Simulation summary

We ran r2SCAN+SOC on Cd_Ag (site 1 of 3) in Cu4Ag5 (space group R3) (substituted fraction x = 1/20) (remark: doubtful: it includes the strain energy of another functional's geometry) and found that its substitution energy is -0.2 eV.